{"compound": "lanthanum palladium germanide LaPd4Ge2", "space_group": "P42/mnm", "system": "(001)-oriented surface, 9.8-Å-thick slab", "method": "WC", "density of states within about 0.2 eV of the Fermi energy [states/eV per atom]": 0.720}
{"compound": "Sc-Hf-Ir compound ScHfIr2", "space_group": "P4/mmm", "system": "(110)-oriented surface, 11.0-Å-thick slab", "method": "optB88-vdW", "density of states within about 0.2 eV of the Fermi energy [states/eV per atom]": 0.691}
{"compound": "Ta-Mn-Ru-Ga compound TaMnRuGa", "space_group": "F-43m", "system": "(110)-oriented surface, 6.4-Å-thick slab", "method": "DFT (LDA)", "density of states within about 0.2 eV of the Fermi energy [states/eV per atom]": 0.903, "DOS spin polarization near EF [%]": -29.42, "largest on-site spin moment [Bohr magnetons]": 2.550}
{"compound": "barium silver fluoride BaAgF6", "space_group": "R-3m", "method": "v2-sregTM", "density of states within about 0.2 eV of the Fermi energy [states/eV per atom]": 0.680}
{"compound": "Ti-Co-Cu compound Ti3Co2Cu", "space_group": "P4/mmm", "system": "(110)-oriented surface, 6.3-Å-thick slab", "method": "DFT (PBEsol)", "density of states within about 0.2 eV of the Fermi energy [states/eV per atom]": 1.024, "largest on-site spin moment [Bohr magnetons]": 0.000}
{"compound": "C2La2O", "space_group": "C2/c", "method": "DFT (r2SCAN)", "density of states within about 0.2 eV of the Fermi energy [states/eV per atom]": 0.361, "Hill-averaged shear modulus GH [GPa]": 28.50, "Young's modulus (Voigt–Reuss–Hill average) [GPa]": 76.22, "Poisson's ratio (Hill)": 0.337, "polycrystalline longitudinal elastic wave velocity vl [km s⁻¹]": 4.587, "aggregate shear-wave velocity VS [km s⁻¹]": 2.272}
{"compound": "Zr-Zn compound Zr2Zn3", "space_group": "P4/mbm", "method": "DFT (LDA)", "density of states within about 0.2 eV of the Fermi energy [states/eV per atom]": 0.399}
{"compound": "strontium gold silver germanide SrAu2AgGe", "system": "(010) film, t_film ≈ 9 Å, surface ∥ parent {100}_tet, Si replacing the outermost Ge", "method": "SOGGA", "density of states within about 0.2 eV of the Fermi energy [states/eV per atom]": 0.422}
{"compound": "Mo-Co compound MoCo8", "space_group": "I4/mmm", "method": "HSE12s", "density of states within about 0.2 eV of the Fermi energy [states/eV per atom]": 0.427, "DOS spin polarization near EF [%]": -8.25, "largest on-site spin moment [Bohr magnetons]": 2.121}
{"compound": "Pt-Au compound PtAu", "space_group": "Cmmm", "system": "(100)-oriented surface, 5.6-Å-thick slab", "method": "WC", "remark": "doubtful", "density of states within about 0.2 eV of the Fermi energy [states/eV per atom]": 0.765}
{"compound": "HfCuGe2", "space_group": "P4/nmm", "method": "MS-B86bl", "density of states within about 0.2 eV of the Fermi energy [states/eV per atom]": 0.371}
{"compound": "Nb-Al compound Nb3Al2", "space_group": "P4/mbm", "system": "(100)-oriented surface, 7.0-Å-thick slab", "method": "DFT (PBEsol)", "density of states within about 0.2 eV of the Fermi energy [states/eV per atom]": 0.941}
{"compound": "La-Y-In-Ga compound LaYInGa", "space_group": "P4mm", "system": "(110)-oriented surface, 10.4-Å-thick slab", "method": "DFT (PBEsol)", "density of states within about 0.2 eV of the Fermi energy [states/eV per atom]": 0.817}
{"compound": "magnesium ruthenium arsenide MgRuAs", "space_group": "P-62m", "system": "(10-10)-oriented surface, 5.8-Å-thick slab", "method": "r²SCAN+SOC", "density of states within about 0.2 eV of the Fermi energy [states/eV per atom]": 0.686}
{"compound": "Ba-Sr-Pt compound BaSrPt", "space_group": "P3m1", "method": "rev-vdW-DF2", "density of states within about 0.2 eV of the Fermi energy [states/eV per atom]": 0.435}
{"compound": "In-Sn compound InSn", "space_group": "P-6m2", "system": "(11-20)-oriented surface, 14.6-Å-thick slab", "method": "DFT (r2SCAN)", "density of states within about 0.2 eV of the Fermi energy [states/eV per atom]": 0.507}